First-principles data

PBE0-D3(BJ)/SMD//B3LYP-D4 run on breaking of the Ge-O bond in a cluster model of GeO₂, GeCl(OH)₂-OGeH₃, on reaction with H₃PO₄ in the aqueous phase, 3 further explicit waters, etchant at 1 mol/L, associative path (remark: this method missed its lab check) finished: Gibbs energy of the first intermediate relative to the separated reactants (adduct, 25 °C) = 0.7 kJ/mol
PBE0-D3(BJ)/SMD//B3LYP-D4 run on aqueous cleavage of the Si-As bond of SiF3-AsH2 (a cluster model of arsenic-doped silicon) by F⁻, 3 further explicit waters, etchant at 1 mol/L, associative path (remark: this method missed its lab check) finished: Gibbs energy of the first intermediate relative to the separated reactants (adduct, 25 °C) = -16.0 kJ/mol, Gibbs energy of the second transition state relative to the separated reactants (Si-O forms, 25 °C) = 10.0 kJ/mol, Gibbs energy of the second intermediate relative to the separated reactants (adduct, 25 °C) = 1.9 kJ/mol, Gibbs energy of the third transition state relative to the separated reactants (Si-As breaks and 2 H transfers, 25 °C) = 36.2 kJ/mol, Gibbs energy of the product complex relative to the separated reactants (25 °C) = -85.7 kJ/mol
PBE0-D3(BJ)/SMD//B3LYP-D4 run on the aqueous cleavage of the Ta-O bond of TaO(OH)2-OTaO(OH)2 (a cluster model of Ta2O5) by H3PO4, 3 further explicit waters, etchant at 1 mol/L, a path on which the metal first binds the new group (remark: this method missed its lab check; includes the metal's uptake of water; the metal may hold too few waters; forms with a further bridge, which can be much lower, were left out) finished: Gibbs energy of the first intermediate relative to the separated reactants (with the bond whole and a new group other than water on the metal, 25 °C) = -100.3 kJ/mol, Gibbs energy of the second transition state relative to the separated reactants (H transfer, 25 °C) = -70.5 kJ/mol, Gibbs energy of the third transition state relative to the separated reactants (Ta-O breaks, 25 °C) = -45.7 kJ/mol
ωB97M-V/C-PCM//B3LYP-D4 run on breaking of the Si-O bond of Si(OH)₂F-OH with H₃PO₄ as the aqueous etchant, 3 further explicit waters, etchant at 1 mol/L, associative path (remark: this method missed its lab check) finished: Gibbs energy of the first intermediate relative to the separated reactants (adduct, 25 °C) = 12.4 kJ/mol
ωB97M-V/SMD//B3LYP-D4 run on oxidative attack of aqueous HO₂⁻ on the Ge–Si bond of the GeH₂F–SiH₃ cluster model of SiGe, 3 further explicit waters, etchant at 1 mol/L, multistep oxidation (remark: this method missed its lab check) finished: Gibbs energy of the first intermediate relative to the separated reactants (adduct, 25 °C) = 14.8 kJ/mol, Gibbs energy of the second intermediate relative to the separated reactants (with the bond whole, 25 °C) = -8.4 kJ/mol, Gibbs energy of the third intermediate relative to the separated reactants (with the bond broken and nothing in its place, 25 °C) = -9.8 kJ/mol, Gibbs energy of the fourth transition state relative to the separated reactants (Ge-O forms and O-O breaks, 25 °C) = 19.9 kJ/mol, Gibbs energy of the product complex relative to the separated reactants (25 °C) = -471.5 kJ/mol
PBE0-D3(BJ)/SMD//B3LYP-D4 run on breaking of the B-O bond in a cluster model of B₂O₃, B(OH)₂-OB(OH)₂, on reaction with H₃PO₄ in the aqueous phase, 3 further explicit waters, etchant at 1 mol/L, associative path (remark: this method missed its lab check) finished: Gibbs energy of the first intermediate relative to the separated reactants (adduct, 25 °C) = 31.0 kJ/mol
LC-ωPBE-D3(BJ)/SMD//B3LYP-D4 run on the aqueous oxidation of the Ge-Si bond of Ge(SiH3)(OH)2-SiH3 (a cluster model of SiGe) by H2O2, 6 further explicit waters, etchant at 1 mol/L, multistep oxidation (remark: this method missed its lab check) finished: Gibbs energy of the first intermediate relative to the separated reactants (with the bond whole, 25 °C) = 85.0 kJ/mol, Gibbs energy of the second intermediate relative to the separated reactants (with the bond whole, 25 °C) = 64.4 kJ/mol, Gibbs energy of the third intermediate relative to the separated reactants (with the bond broken and nothing in its place, 25 °C) = 58.6 kJ/mol, Gibbs energy of the fourth transition state relative to the separated reactants (Ge-O forms, O-O breaks and 2 H transfers, 25 °C) = 105.7 kJ/mol